Crystal, Symmetry, System, Theory, Remark, Result
NiSi, No. 62, "free-standing 3.07 nm thick (100) film, 48-atomic-layer slab, Si-terminated on both sides, unrelaxed spacing of 0.87 Å to the subsurface Ni layer", DFT (r2SCAN), -, density of states at the Fermi level 0.321 states/(eV atom)
Nb, No. 229, "free-standing 1.09 nm diameter [110] nanowire, 24 atoms per unit cell", PBEsol on rescaled r2SCAN geometries, functionals differ widely on its moments, density of states at the Fermi level 0.904 states/(eV atom)
MoP, No. 187, "free-standing 1.11 nm thick (0001) film, ordered array of 5.5 fluorine adatoms per nm² on the upper face of 7 atomic layers ending in molybdenum on both sides", DFT (r2SCAN), "magnetic here, unlike the bulk, perhaps spuriously; functionals differ widely on its moments", density of states at the Fermi level (per atom of the conductor) 0.674 states/(eV atom)
IrAl, Pm-3m, "free-standing 1.95 nm thick (100) film, 13 atomic layers, both faces Al-terminated", DFT (r2SCAN), "the relaxation wasn't fully converged; magnetic here, unlike the bulk, perhaps spuriously", density of states at the Fermi level 0.195 states/(eV atom)